Task: estimate the rev-vdW-DF2 result for the reaction Ru(Me-amd)2(CO)2* + H* → Ru(Me-amd)(CO)2* + HMe-amd* on Ru(10-11) (HMe-amd: N,N'-dimethylacetamidine, Me-amd: N,N'-dimethylacetamidinate) (remark: the saddle is only one stage's, and another may be higher; DFT didn't follow the whole path).
Answer: Ru-N bond length in the transition state (breaking bond) 2.38 Å, length of the forming N-H bond in the transition state 1.35 Å, modulus of the imaginary harmonic frequency of the transition structure on a rigid slab 1137 cm-1, net charge on the adsorbate at the saddle point (Bader partitioning) -0.80 e and ZPE correction to Ea,fwd -0.01 eV